Computed values

DFT-PBE gives the AlGaNP (112̄0) surface (space group R3m, no. 160) (d_slab = 7.1 Å) an electron affinity of 4.4 eV.

PET-OMat-S (machine-learned potential) gives GeSi₈Sn₃ (space group P31m, no. 157) a volume of 24 Å^3/atom.

WC predicts that a neutral lithium-on-vanadium antisite defect in AlLi₂O₄V (space group Pmmn, no. 59) (supercell size: 32 atoms) has a computed width of the largest electronic gap close to EF of 1.796 eV and a computed energy gap between occupied and unoccupied states of 0.000 eV.

PET-OMAD-S (machine-learned potential) gives a neutral Al-on-Hf antisite in HfZr2AlC4 (space group Pmmm) (32-atom cell, from the pure elements) a defect formation energy of 3.9 eV.

rev-vdW-DF2 predicts that In substituting for Ge in Ti2Ta2Si3Ge (space group Pm) (1 in 4) has a near-Fermi-level density of states (DOS, window half-width ≈ 0.4 eV) of 0.606 states/eV per atom.

r2SCAN+rVV10 predicts that Ruddlesden–Popper Li₂Nb₂O₇Sr (space group Cmcm, no. 63) has a mh* (harmonic average over directions) of 2.704 m0.

DFT-PBE gives AgC₂N₂Rb (space group R3̄, no. 148) a volume of 28 Å^3/atom.

When HgO4S (Pmn21) is measured, the formation enthalpy is -704.17 kJ/mol (298 K). SevenNet-0+D3(BJ) (machine-learned potential) gives HgO₄S (space group Pmn2₁, no. 31) a ΔEf of -1.1 eV per atom.

DFT-PBEsol predicts that the CK₂Sn₂Te (112̄0) surface (space group P3m1, no. 156) (d_slab = 3.8 Å) has an E_vac − EF of 3.0 eV.

LAK predicts that the S₃SeTeZn₅ (100) surface (space group Imm2, no. 44) (d_slab = 7.9 Å) has an ionization energy of 5.3 eV.

DFT-PBEsol predicts that a neutral Mo-on-Pt antisite in PtMoO4 (space group Cmmm) (24-atom cell) has a near-Fermi-level density of states (DOS, window half-width ≈ 0.4 eV) of 0.495 states/eV per atom.

DFT-PBE gives O₈ScTa₂Y (space group P1, no. 1) (remark: doubtful) a me* of 2.14 m0.

DFT (LDA) predicts that PdSe₂ (space group Pa3̄, no. 205) has a near-Fermi-level density of states (DOS, window half-width ≈ 0.4 eV) of 0.570 states/eV per atom.

PET-OMat-S (machine-learned potential) predicts that As₄B₅P₄Sc₃ (space group Pm, no. 6) (remark: doubtful: the cell and its end members may not have kept one structure) has an alloy formation enthalpy from the Pm parent compounds Sc₃B₅As₈ and Sc₃B₅P₈ of -21.15 meV atom⁻¹.

DFT-r2SCAN gives the (10-11) surface of C (space group R-3) (13.4 Å film, hydrogen-capped) an ionization energy of 4.0 eV.

DFT-PBE gives a 2D sheet of GaS an electron affinity of 3.7 eV.